DFT results

4-layer WS<sub>2</sub> with AbA BcB CaC AbA stacking, sites lettered from the bottom, anions in capitals, doped by two symmetric gates, carriers at 300 K, atoms held fixed | r2SCAN+rVV10 (remark: not checked against measurements; rough if the carriers fill a light pocket) | height of the Fermi level above the top of the valence band at 3×10¹³ holes per square centimeter -96 meV | height of the Fermi level above the top of the valence band at 1×10¹³ holes per square centimeter -24 meV | height of the Fermi level above the top of the valence band at 0.3×10¹³ holes per square centimeter 19 meV | μ − E<sub>CBM</sub> at an areal electron density of 0.3×10¹³ cm⁻² -59 meV | μ − E<sub>CBM</sub> at an areal electron density of 1×10¹³ cm⁻² -27 meV | μ − E<sub>CBM</sub> at an areal electron density of 3×10¹³ cm⁻² 17 meV
the gas-phase dissociative electron attachment e⁻ + SiF3(SMe) → SiF2(SMe)⁻ + F | CCSD(T)//ωB97X-D3(BJ) (remark: not checked against measurements) | minimum energy thermochemically required for the reaction at 0 K 4.69 eV
amorphous In-Ga-Zn oxide (In:Ga:Zn = 2:1:1), O atom (bonded to 2 In and 1 Ga; 3.74 Å from the defect) at interstitial H (charge -1; as H on metal; nearest metals In at 1.8 Å, In at 1.9 Å, Ga at 2.8 Å, In at 3.4 Å and Ga at 3.5 Å) | DFT (r2SCAN) (remark: not checked against measurements; a learned potential made the glass; usually not the lowest form at this charge; without the cell's charged background, about 0.2 eV higher per unit of positive charge; with the core hole its sign may differ) | initial-state oxygen 1s core-electron binding energy minus its mean value in the film without defects -0.23 eV | change in the atom's initial-state O 1s binding energy on introducing the defect -0.08 eV
amorphous InGaZnO4 of low density (4.75 g/cm³), Ga atom (neighbours O at 1.84, 1.87 and 1.87 Å; H at 1.62 Å; nearest metal Zn at 3.16 Å; 1.62 Å from the defect) at an O vacancy holding two H (charge 0; as two H on metals; the missing O was bonded to 2 In, 1 Ga and 1 Zn; nearest metals In at 2.0 Å, Ga at 2.3 Å, In at 2.5 Å, Zn at 2.5 Å and Zn at 3.4 Å) | LAK on r2SCAN geometries (remark: such values missed their lab check; a learned potential made the glass; the sign means little, as η is near 1) | ⁷¹Ga quadrupolar coupling constant C_Q 10.4 MHz | quadrupole asymmetry parameter η 0.88